DFT results

monoclinic Ca8Mg2Ir (C2/m) | r²SCAN | elastic constant C44 9.4 GPa | elastic constant C55 12.1 GPa | elastic constant C66 13.4 GPa | elastic constant C15 -2.6 GPa | elastic constant C25 3.6 GPa | elastic constant C35 -2.3 GPa
tetragonal IrZnSn (P4/nmm) | r²SCAN | plasma frequency 5.08 eV | v_F,rms 8.12 ×10⁵ m/s | ρ_0 × λ 15.7 ×10⁻¹⁶ Ω m² | ħω_p,min 5.01 eV | maximum plasma frequency 5.11 eV | electrical resistivity times electron mean free path (ρ·λ) for transport along the best axis 15.3 ×10⁻¹⁶ Ω m²
orthorhombic Hf4AlN2 (Cmcm) | r²SCAN | volume per atom 15 Å3/atom
trigonal Mg3Ge2O5(OH)4 (P31m) | r2SCAN+rVV10 | E_form -2.1 eV atom⁻¹
monoclinic Ca2Zn2Sb3 (C2/m) | r2SCAN+rVV10 | energy above the convex hull 8 meV atom⁻¹ | cohesive energy E_c 3.03 eV atom⁻¹ | volumetric mass density 5.25 g/cm³ | SOC-corrected formation energy -0.714 eV atom⁻¹
triclinic C13H22SSi2 (P-1) | r2SCAN+rVV10 shifted to the HSE06 gap | computed onset–gap separation (E_onset − E_gap) 0.05 eV | direct absorption onset at α = 10 μm⁻¹ 2.96 eV | optical absorption coefficient for vertical transitions at a wavelength of 589 nm 0.00 per μm | maximum theoretical PV efficiency for a 0.5-micrometer-thick absorber (direct absorption only) 4.7 %
monoclinic Pd8CuSi2 (C2/m) | r²SCAN | Fermi-level density of states 0.36 per eV per atom
orthorhombic Zr2NiSi3 (Fmmm) | r²SCAN | average QTAIM charge of Zr 1.58 e | average QTAIM charge of Ni -1.30 e | average QTAIM charge of Si -0.62 e
tetragonal Y4Mg3Ni (P4/mmm) | r²SCAN | unscreened plasma energy of the conduction electrons 3.52 eV | smallest eigenvalue of the unscreened plasma frequency tensor 3.46 eV | lowest plasmon energy 11.66 eV | plasmonic quality factor −ε_1/ε_2 at 633 nm 0.22 | solar absorptance of an opaque sample 43 % | luminous transmittance T_lum for a 10 nm thin film 34 %
monoclinic AgAuSe4 (P21/m) | r2SCAN+rVV10 | elastic constant C44 18.3 GPa | elastic constant C55 9.7 GPa | elastic constant C66 28.7 GPa | elastic constant C15 4.7 GPa | elastic constant C25 4.2 GPa | elastic constant C35 6.1 GPa
tetragonal Pt9Cu2Ag (P4/mmm) | r²SCAN (remark: metallic, and in good metals electrons carry most of the heat) | bulk-to-shear modulus ratio 3.33 | longitudinal speed of sound 4.23 km s⁻¹ | shear wave velocity 1.96 km s⁻¹ | average sound speed v_avg 2.20 km s⁻¹ | Debye temp. 267 K | κ_ph,min 0.75 W m-1 K-1
rhombohedral La3Ni7B2 (R-3m) | r²SCAN | ε″ (interband, 3 eV) 15 | ε″ (interband, 5 eV) 9.5
Li2MnTiSe4 (P2/m) | r²SCAN | μ_0M 0.38 T | spin polarization at E_F 100 %
orthorhombic Mg2AuGa3 (Pmm2) | r²SCAN | volume per atom 18 Å3/atom
monoclinic Pd3Pt4Cu2 (C2/m) | r²SCAN | main component V_zz of the EFG tensor at Cu -0.43 ×10²¹ V/m² | copper electric field gradient (EFG) asymmetry parameter 0.96 | abs(C_Q) for Cu 2.28 MHz | max. NQR freq. (Cu) 1.30 MHz
PtAg5Au4 (P4/mmm) | r²SCAN | Pt 5d contribution to N(E_F) in states per eV per Pt atom 0.50 | Ag 4d contribution to N(E_F) in states per eV per Ag atom 0.053 | Au 5d contribution to N(E_F) in states per eV per Au atom 0.062